First-principles data

ordered ScTa0.5Nb0.5N2O (Amm2) was studied in DFT-r2SCAN, where its ΔEf equals -2.09 eV/atom.

SnSi (Pmma) was studied in DFT-PBE, where its ΔEf equals 0.16 eV/atom.

Within SevenNet-l3i5 (machine-learned potential), ordered Mg0.2Zn0.8O (Cm) is found to have a ΔEf of -1.67 eV/atom.

An ultrathin sheet of MnNiTe2 (R3m) (layer number N = 1) was studied in MACE-MPA-0 (machine-learned potential) (remark: doubtful: it includes the strain energy of another functional's geometry), where its ΔEf equals -0.20 eV/atom.

Within PET-MAD-S 1.6 (machine-learned potential), ordered In0.6Al0.4As0.4Sb0.6 (Imm2) is found to have a ΔEf of -0.31 eV/atom.

Within DFT-r2SCAN, GdScO3 (P-3m1) (remark: doubtful: it includes the strain energy of another functional's geometry) is found to have a ΔEf of -3.65 eV/atom.

Within DFT-PBE, W2MoO9 (Cmmm) is found to have a ΔEf of -2.05 eV/atom.

Within PBEsol+D3, AlB5P5N (P31m) (remark: doubtful: it includes the strain energy of another functional's geometry) is found to have a ΔEf of -0.41 eV/atom.

Within DFT-PBE, ordered Sc0.6In0.4N (Immm) is found to have a ΔEf of -0.99 eV/atom.

YNi2B2C (yttrium nickel borocarbide) (I4/mmm) was studied in PBE+rVV10L (remark: doubtful: it includes the strain energy of another functional's geometry), where its ΔEf equals -0.54 eV/atom.

TiSiO4 (titanium orthosilicate) (Cmmm) was studied in DFT-PBEsol (remark: doubtful: it includes the strain energy of another functional's geometry), where its ΔEf equals -2.92 eV/atom.

An ultrathin sheet of HfTeS2 (P2_1/m) (layer number N = 1) was studied in PET-OMat-S (machine-learned potential) (remark: doubtful: it includes the strain energy of another functional's geometry), where its ΔEf equals -1.04 eV/atom.